Calculated properties

r2SCAN gives ordered MgAl0.5In1.5Te4 (C2, #5) a directional harmonic mean hole mass ⟨1/m_h*⟩⁻¹ of 0.522 m₀ and an enthalpy of mixing ΔH_mix from the Ama2 end members MgAl2Te4 and MgIn2Te4 of 1.407 meV per atom.
r2SCAN gives an As-for-Ge substitution in Ba5Ge2Bi (Fmmm, #69) (1 in 8) an energy of substitution of -1.5 eV.
LDA gives a Pb-for-Sb substitution in RbLi2SbBr6 (R-3, #148) (1 in 4) (remark: doubtful: it includes the strain energy of another functional's geometry) an energy of substitution of 0.3 eV.
mBEEF predicts that the Mg2Si (100) surface (P4/nmm, #129) (4.1 Å film) has an electron affinity (EA) of 3.1 eV.
HISS predicts that a neutral interstitial O atom in MnPd14Ag (P4/mmm, #123) (32-atom cell) has a total spin moment m_s of the cell of 13.04 μ_B and a maximum site-projected spin moment of 4.470 μ_B.
HSE06 gives Zr5C4N (C2/m, #12) a DOS within ~0.4 eV of E_F of 0.130 states/eV per atom.
PBEsol predicts that a S-for-N substitution in Mn3N2 (I4/mmm, #139) (1 in 10) (remark: not the ground state; doubtful) has a DOS within ~0.4 eV of E_F of 0.768 states/eV per atom, a spin polarization P close to the Fermi level of -17.27 %, a total spin moment m_s of the cell of 25.41 μ_B and a maximum site-projected spin moment of 2.622 μ_B.
r2SCAN gives As substituting for Te (site 4 of 5) in Ge6STe5 (P1) (1 in 10) a lattice parameter along the a axis of 4.058 Å, a cell parameter along the b axis of 7.809 Å, a lattice constant c of 10.75 Å, a mean dopant–neighbour distance over the 6 closest atoms of 2.913 Å and a lattice volume change on a per-atom basis of -2.576 %.
HSE06 gives the FeAs4 (001) surface (C2/m, #12) (9.3 Å film) a DOS within ~0.2 eV of E_F of 0.333 states/eV per atom.
r2SCAN predicts that the Ta4InSe4S4 (001) surface (F-43m, #216) (5.2 Å film) has a calculated energy band gap of 0.0 eV.
PBEsol gives a neutral As vacancy defect (site 2 of 5) in In2Ga4As5Sb (Pm, #6) (48-atom cell, from the pure elements) a formation energy of 2.2 eV.
mBEEF gives Ta2W (I4/mmm, #139) a DOS within ~0.2 eV of E_F of 0.927 states/eV per atom and a mean magnitude of the group velocity on the Fermi surface of 5.336 10⁵ m/s.
PBEsol predicts that Br substituting for Te in Sc2AsTe (R-3m) (1 in 7) has an energy of substitution of 0.0 eV.
r2SCAN+rVV10 predicts that Ta2NbMoSe8 (P-6m2, #187) has a DOS within ~0.4 eV of E_F of 0.516 states/eV per atom.
r2SCAN gives the ordered In0.6Al0.4P0.2Sb0.8 (010) surface (Cm, #8) (6.6 Å film) an ionization energy of 5.0 eV.
r2SCAN gives cubic GdNiSb a maximum site-projected spin moment of 6.830 μ_B.